Calculated properties

Co7 Ge6 Ti4 in Im-3m, neutral Ti_Co (4-fold site), 34-atom supercell; DFT (r2SCAN); density of states within about 0.4 eV of the Fermi energy: 0.592 states/eV per atom; DOS spin polarization near EF: 18.40 %; net spin magnetic moment per cell: 10.6 Bohr magnetons; largest local spin magnetic moment μ_spin: 1.063 Bohr magnetons
Au1 Ir2 La3 Mg3 in P31m; HISS; density of states within about 0.4 eV of the Fermi energy: 0.542 states/eV per atom
CrAu5 in Cmmm; MS1; density of states within about 0.4 eV of the Fermi energy: 0.387 states/eV per atom; largest local spin magnetic moment μ_spin: 3.793 Bohr magnetons
Mg3 Ru2 Y4 in P2/m; DFT (r2SCAN); density of states within about 0.4 eV of the Fermi energy: 0.744 states/eV per atom
TiMnTe4 in P-3m1, neutral Ti vacancy, 24-atom cell; DFT-LDA; density of states within about 0.4 eV of the Fermi energy: 0.650 states/eV per atom; DOS spin polarization near EF: -11.20 %; net spin magnetic moment per cell: 11.38 Bohr magnetons; largest local spin magnetic moment μ_spin: 3.058 Bohr magnetons
MnAl5 in P21/m, neutral Al vacancy (site 4 of 4), 36-atom cell; r2SCAN+rVV10; density of states within about 0.4 eV of the Fermi energy: 0.399 states/eV per atom; DOS spin polarization near EF: -20.17 %; net spin magnetic moment per cell: 13.27 Bohr magnetons; largest local spin magnetic moment μ_spin: 2.785 Bohr magnetons
ZrAuAl2 in P4/mmm, Pd substituting for Au, 1 in 8; hybrid DFT (HSE06); density of states within about 0.4 eV of the Fermi energy: 0.340 states/eV per atom
Co2 Nb1 Si4 Ta3 in C2; DFT (PBEsol) (remark: doubtful: it relaxed to a cell whose proportions differ from the given one's by over 8%); density of states within about 0.4 eV of the Fermi energy: 0.580 states/eV per atom; VRH shear modulus G: 140.8 GPa; Young's modulus E in the Hill approximation: 351.9 GPa; frequency of the highest optical mode at Γ in the computed cell: 500.4 cm^-1; energy of mixing ΔE_mix (reference states: Nb2CoSi2 and Ta2CoSi2, both in space group Immm): -1.111 meV/atom; νH: 0.249
Ca3 Hf1 Pd4 in P4/mmm, neutral C_i, 32-atom supercell; DFT (r2SCAN); density of states within about 0.4 eV of the Fermi energy: 0.452 states/eV per atom
Al1 Co2 Si1 in Fm-3m, As_Si, 1 out of 8; DFT (r2SCAN); density of states within about 0.4 eV of the Fermi energy: 0.256 states/eV per atom; DOS spin polarization near EF: 51.33 %; net spin magnetic moment per cell: 10.92 Bohr magnetons; largest local spin magnetic moment μ_spin: 0.808 Bohr magnetons
Cs2 Fe4 P1 Sb3 in Amm2; hybrid DFT (HSE06); density of states within about 0.4 eV of the Fermi energy: 0.381 states/eV per atom; DOS spin polarization near EF: 67.35 %; largest local spin magnetic moment μ_spin: 2.697 Bohr magnetons
Y3NiGa3Si2 in P31m; SOGGA11; density of states within about 0.4 eV of the Fermi energy: 0.442 states/eV per atom